Calculated properties

Compound	Symmetry	Case	Functional	Remark	Result
WMoS2Te2	Cm	-	DFT-LDA	-	hole mass (harmonic mean over directions) 1.358 m_e
Ga4Al4Si3GeO20	P1	-	GGA-PBE	-	hole mass (harmonic mean over directions) 2.644 m_e; energy of mixing from GaAlGeO5 and GaAlSiO5 in the Pc structure 1.373 meV/atom
HfPtSSe3	Cm	sheet, 2 layers	PBE+D3(BJ)	-	hole mass (harmonic mean over directions) 0.422 m_e
Sc3AlGa4O12	R3	-	GGA-PBEsol	doubtful	hole mass (harmonic mean over directions) 2.124 m_e
MgCdIn4O8	F-43m	-	GGA-PBEsol	doubtful	hole mass (harmonic mean over directions) 6.834 m_e
Zn4Zr2SiGeN8	P1	-	GGA-PBE	doubtful	hole mass (harmonic mean over directions) 2.966 m_e
Cu3TaS2Te2	Cmm2	-	DFT-LDA	-	hole mass (harmonic mean over directions) 0.392 m_e
GeSe	-	sheet	GGA-PBE	-	hole mass (harmonic mean over directions) 0.216 m_e
SrBaPbF6	P3m1	-	GGA-PBE	doubtful	hole mass (harmonic mean over directions) 5.148 m_e
Sc3Al2InN6	C2/m	-	optB88-vdW	doubtful	hole mass (harmonic mean over directions) 0.729 m_e
SrCaSn2O6	Fm-3m	-	TASK	doubtful	hole mass (harmonic mean over directions) 0.920 m_e
InGa2Al3As5P	Cm	-	GGA-PBEsol	-	hole mass (harmonic mean over directions) 0.182 m_e; energy of mixing from InGa2Al3P6 and InGa2Al3As6 in the Cm structure 2.014 meV/atom
InGaSSe	R3m	-	PBE+D3(BJ)	-	hole mass (harmonic mean over directions) 0.231 m_e
NbSeSBr2	C2/m	-	r2SCAN+D3(BJ)	-	hole mass (harmonic mean over directions) 1.810 m_e
ZrSnO4	Pmma	-	GGA-PBEsol	doubtful	hole mass (harmonic mean over directions) 1.247 m_e
BaTeO4	I41/a	-	GGA-PBE	doubtful	hole mass (harmonic mean over directions) 7.286 m_e
InGaAlSb2As	C2	-	GGA-PBEsol	doubtful: the gap is so narrow that the bands may be inverted	hole mass (harmonic mean over directions) 0.051 m_e
Mg2SnSiP4	I-4	-	PBEsol+SOC	-	hole mass (harmonic mean over directions) 0.369 m_e
Al4As3P	P-43m	-	DFT-LDA	-	hole mass (harmonic mean over directions) 0.259 m_e; shear modulus (Hill average) 42.58 GPa; Young's modulus (Hill average) 108.3 GPa; highest zone-centre vibration of the computed cell 402.2 cm⁻¹; energy of mixing from AlP and AlAs in the F-43m structure 4.643 meV/atom; Poisson's ratio (Hill average) 0.272
Ga4TeSeS2	Cm	sheet, 1 layer	r2SCAN+D3(BJ)	-	hole mass (harmonic mean over directions) 0.212 m_e
Cd4SeS3	P-43m	-	r2SCAN meta-GGA	-	hole mass (harmonic mean over directions) 0.316 m_e; shear modulus (Hill average) 16.57 GPa; Young's modulus (Hill average) 45.42 GPa; energy of mixing from CdSe and CdS in the F-43m structure 4.424 meV/atom; Poisson's ratio (Hill average) 0.371; longitudinal speed of sound in a polycrystal 4.044 km/s
CaPbSnHfO6	Pmm2	-	GGA-PBE	-	hole mass (harmonic mean over directions) 0.772 m_e
NaLiTa2O6	R3	-	PW91	-	hole mass (harmonic mean over directions) 2.380 m_e
In2SeS	P63mc	sheet, 3 layers	r2SCAN+D3(BJ)	-	hole mass (harmonic mean over directions) 4.153 m_e